DFT results

[HSE06+D3] InAl2Te3 (space group C2/m): volume = 31.0 Å³ per atom
[PBEsol] tetragonal ScHf4Te4 (space group I4/m): density = 9.93 g/cm³, energy above competing phases = 109 meV/atom, states at Fermi level = 0.73 per eV per atom
[r2SCAN+rVV10] trigonal Sr3CuP2 (space group P3m1): density = 3.52 g/cm³, energy above competing phases = 155 meV/atom, cohesive energy = 3.75 eV/atom, states at Fermi level = 0.22 per eV per atom
[r²SCAN] tetragonal Sc5Ni8B6C7 (space group I4/mmm): energy of formation = -0.49 eV per atom